Simulation summary

When orthorhombic TiFePtNi (space group Pmmm) is calculated with GGA-PBE, the cell volume per atom is 13.2 A^3/atom. We ran PBE+D3(BJ) on InVTe4 (space group P-6m2) and found that its cell volume per atom is 26.7 A^3/atom. We ran r²SCAN on an isolated sheet of PdNb2Te6 (isotropic in-plane strain of -1.5%) and found that its average distance from each atom to its closest neighbor is 2.716 Å, its vertical height h between the lowest and highest atoms is 4.296 Å, its shortest Nb nearest-neighbour distance is 2.814 Å and its maximum first-shell Nb–neighbour separation r_max is 2.956 Å. We ran MEAM (force field) on tetragonal Ni2Cu3 (space group I4/mmm) (+1% [110] uniaxial strain) and found that its elastic strain energy is 0.363 meV atom⁻¹ and its longitudinal stress in uniaxial tension (+) or compression (−) is 1.030 GPa.